First-principles data

- amorphous phase of In-Ga-Zn-O with 1:3:6 cation stoichiometry, metal with a share of the trapped electrons at an O vacancy holding one H (charge -1; with two electrons trapped on metals): HSE06 on r²SCAN geometries (remark: such values missed their lab check; a learned potential made the glass; some sites may ionize in a larger cell; some sites aren't minima in HSE06; some sites include a lasting rearrangement of the glass; most sites are probably less stable than at charge +1) average magnitude of C_Q(⁷¹Ga) over 7 such Ga sites 23.0 MHz, minimum absolute ⁷¹Ga quadrupolar coupling constant C_Q among 7 sites where that atom is Ga 18.1 MHz, magnitude of the strongest ⁷¹Ga NMR quadrupolar coupling C_Q among 7 such Ga sites 31.2 MHz, standard deviation (1σ) of the magnitude of the ⁷¹Ga quadrupolar coupling constant C_Q over 7 sites where that atom is Ga 4.1 MHz
- LaPd<sub>2</sub>Ga<sub>2</sub> (#129), r2SCAN structure: r²SCAN + Boltzmann transport with a constant mean free path (remark: this method missed its lab check; a lower, magnetic state may exist; the mean Hall coefficient's sign depends on the scattering that is assumed; the bands' parts of the mean Hall coefficient nearly cancel, so unequal scattering could change even its sign; so anisotropic that a polycrystal's value can lie far from the mean) low-field ordinary Hall constant at 295 K for a field applied along the a direction (positive if hole-like) -1.18 ×10⁻¹⁰ m³/C, ordinary Hall coefficient R<sub>0</sub> in the low-field limit (T = 295 K, H ∥ c, negative for electrons) 0.490 ×10⁻¹⁰ m³/C, 295 K ordinary Hall coeff. (low field, avg. over directions, − for electrons, + for holes) -0.625 ×10⁻¹⁰ m³/C
- cubic tin monophosphide, r2SCAN structure: DFT-PBEsol specific Sharvin conductance, (001) plane 0.743 ×10¹⁵ S/m², specific Sharvin conductance, (110) plane 0.847 ×10¹⁵ S/m², specific Sharvin conductance, (111) plane 0.891 ×10¹⁵ S/m²
- molybdenum disilicide (#139), germanium incorporated on the silicon sublattice (Ge<sub>Si</sub>): DFT-r2SCAN relaxation volume V<sub>rel</sub> calculated with a supercell of 225 lattice sites 2.5 Å³, minimum interatomic distance between the defect atom and Si 2.61 Å, Q<sub>Bader</sub>(Ge), defect atom -0.20 e
- the gas-phase reaction Si(OCH3)3(CH2CH2CH3) + Si(O)(OSiH3)3 → Si(OCH2)(OCH3)2(CH2CH2CH3) + Si(OH)(OSiH3)3, second reactant: a molecular model of a non-bridging oxygen, which is an Si-O radical; surface modeled: silica: PBE0-D3(BJ)//ωB97X-D3(BJ) (remark: not checked against measurements) ΔH<sub>rxn</sub> at 298 K -108.2 kJ mol⁻¹
- ruthenium (#194): PBEsol + non-self-consistent spin-orbit coupling on rescaled r²SCAN geometries (remark: not checked against measurements) bulk Sharvin conductance per unit area in the [11-20] direction at 300 K 1.46 ×10¹⁵ S/m²
- polar orthorhombic (Pca21) ZrO<sub>2</sub> with In on 6.25% of the cation sites and compensating vacancies on 1.56% of the O sites, stress-free, one quasi-random Zr30In2O63 cell, single domain, axis 1 the long one and 3 along the polarization as counted from fluorite: r²SCAN+rVV10 (remark: not checked against measurements) stiffness tensor element c<sub>44</sub> 81 GPa, stiffness tensor element c<sub>55</sub> 79 GPa, stiffness tensor element c<sub>66</sub> 112 GPa
- hawleyite (cadmium sulfide), ruthenium in an interstitial position (Ru<sub>i</sub>), in the growth that favours it most, with chemical potentials relative to the elements of 0 eV for Ru: r²SCAN with HSE06 band edges (remark: a lower state may be missing; the defect may not keep this charge in a larger cell; an unsure finite-size correction; not checked against measurements) E<sub>form</sub> at the VBM (q = +4) 0.75 eV
- BH<sub>3</sub> on (CH<sub>3</sub>)<sub>3</sub>CN-precovered Mo(110) (2.9 (CH<sub>3</sub>)<sub>3</sub>CN/nm²), 1.75 nm² cell: rev-vdW-DF2 shortest B–Mo bond length between adsorbate and surface 2.28 Å, shortest H–Mo bond length between adsorbate and surface 1.99 Å, longest intra-adsorbate B-H bond length 1.28 Å
- silanol-terminated SiO<sub>2</sub> (α-cristobalite, (101) face) with 4.9 single ≡Si–OH sites per nm², Hf atom (in C6H20Hf2N3O3; bonded to 2 O and 3 N) of the adsorbed product of the step Hf-O-H* + Hf(NMe2)4 → Hf-O-Hf(NMe2)3* + HNMe2 (earlier: HfCl4 binds at O-H and loses Cl as HCl, then H2O replaces the grafted group's Cl with OH, releasing HCl (three times)), coverage 0.61 per nm²: HSE06 ΔSCF on r²SCAN+rVV10 geometries (remark: its lab check passed, but had no case like this; its calibration, in a metal, may not carry over; the product may have lower forms; less sure for a transition metal in a compound) E<sub>B</sub>(Hf 4f7/2) (adsorbate-free surface E<sub>vac</sub> = 0, calibrated to one experimental line) 20.72 eV
- Cu<sub>2</sub>Al<sub>3</sub> (#164), r2SCAN structure: LAK average carrier speed at the Fermi level 11.0 ×10⁵ m/s
- O<sub>2</sub> interstitial in amorphous In<sub>2</sub>O<sub>3</sub>, at a site beside a void where it rests at charge 0 as a triplet O2 molecule, with O bonded to no metal, and O bonded to no metal, Fermi level at the conduction band minimum, against O2 gas: DFT-r2SCAN (remark: a learned potential made the glass; not checked against measurements, and a related check on crystals missed; without dispersion; one site in one model) defect formation energy E^f[X^q] for q = 0 0.85 eV, defect formation energy E^f[X^q] for q = -1 0.38 eV, defect formation energy E^f[X^q] for q = -2 0.20 eV